| Compound | Symmetry | System | measured | Method | Remark | Calculated smallest direct gap [eV] |
|---|---|---|---|---|---|---|
| orthorhombic SrO3 | Aea2 | (1 0 0) slab, 8.8 Å slab | - | r2SCAN meta-GGA | - | 2.813 |
| tetragonal PbLi2GeSe4 | I-42m | (1 0 0) slab, 3.4 Å slab | - | HSE06 hybrid DFT | - | 2.581 |
| BaHfP2 | R-3m | (11-20) surface, 3.9 Å film | - | HSE06 hybrid DFT | - | 1.763 |
| In2GaAlSe6 | C2/c | (010) surface, 8.2 Å film | - | HLE16 | - | 0.856 |
| tetragonal BiOBr | P4/nmm | sheet, 2 layers | bulk BiOBr (P4/nmm): smallest direct gap 3.0 eV (293 K, optical absorption) | HSE06+D3 | - | 3.759 |
| trigonal Nb2Li2Se3S | P3m1 | (11-20) slab, 6.9 Å slab | - | HSE06 hybrid DFT | - | 0.331 |
| AuGaTe3 | P-1 | (110) surface, 13.3 Å film | - | mTASK | doubtful: the gap is so narrow that the bands may be crossed or inverted | 0.241 |
| Ca2MgO3 | Immm | (001) surface, 14.6 Å film | - | DFT (PBEsol) | - | 2.226 |
| monoclinic AlGaInP3 | Cc | (0 1 0) slab, 11.9 Å slab | - | HISS | - | 2.689 |
| trigonal LaLi3As2 | P-3m1 | - | - | HSE06 hybrid DFT | - | 1.362 |
| orthorhombic ZnCd4Se2Te3 | Imm2 | (0 1 0) slab, 6.6 Å slab | - | BEEF-vdW | - | 1.235 |
| Cd4HgS3Te2 | Cm | (010) surface, 6.5 Å film | - | BLYP | - | 1.591 |